DFT results

bilayer of α-In2Se3-type Al2Te3 (fourfold side down) sliding from AbBcA BcCaB to AbBcA CaAbC stacking, stacking listed bottom to top, anions in uppercase; optB86b-vdW (remark: not checked against measurements; rough, as the gap is nearly or fully closed); change in the electrostatic potential offset (upper vacuum plateau minus lower) 23.2 mV; out-of-plane 2D switchable polarisation (magnitude of ΔP_z/2) 0.103 pC/m